DFT results

Task: estimate the rev-vdW-DF2 result for the reaction Hacac* → acac* + H* on Ir(211) (Hacac: acetylacetone (enol), acac: acetylacetonate) (remark: not checked against measurements).
Answer: reaction energy (each species adsorbed separately) -0.59 eV

Q: What does PBEsol on HSE06 geometries give for the H-F pair ($\mathrm{H_{i}}$–$\mathrm{F_{i}}$) in baddeleyite-type HfO$_2$ (charge +1, spin 1/2, about C1 symmetry, nucleus: F with 2 O at 2.12 to 2.29 Å and 3 Hf at 2.22 to 2.48 Å, part of the defect, 2.12 Å from the atom with the most spin)?
A: The net spin on the atom (in its Voronoi cell) is 0.091 electrons.

Q: What does ωB97M-V/SMD//B3LYP-D4 give for the aqueous etch step in which HF and H$_3$O⁺ together break the Si-O bond of the Sn-silicate cluster Si(OH)$_3$-OSn(OH)$_3$ (reactants plus 3 explicit H2O, preformed etchant complex conc. 1 M, associative mechanism) (remark: this method missed its lab check; the change with temperature is unreliable; the metal has fewer neighbors than in many solids, so may react far more easily than its film; the metal may hold too few waters; forms with a further bridge, which can be much lower, were left out)?
A: The Gibbs energy barrier at 80 °C (largest rise from the reactants or any minimum reached first) is 45.7 kJ/mol and the log10 of the Eyring rate per bond in s⁻¹ (80 °C, 1 mol/L of preassociated etchant) is 6.1.

Task: estimate the scalar-relativistic LDA result for the isolated neutral N–Pb diatomic system (lowest-lying state found, measured from the free-atom dissociation limit) (remark: not checked against measurements; lacks spin-orbit coupling, which matters here).
Answer: interaction energy (1.4 Å apart) 5.625 eV, interaction energy (1.5 Å apart) 1.273 eV, interaction energy (1.6 Å apart) -1.313 eV, interaction energy (1.8 Å apart) -3.436 eV and interaction energy (2 Å apart) -3.579 eV